PBEsol + SOC + Landauer transport predicts that the Σ17 (223)[1-10] symmetric tilt grain boundary in bcc W (remark: the same calculation in r2SCAN missed its lab check) has a specific resistance (resistance × area) of 1.38 fΩ m², a ⟨R⟩, average electron reflection probability of 52.1 % and a Landauer conductance per unit area of 0.3762 ×10¹⁵ S/m².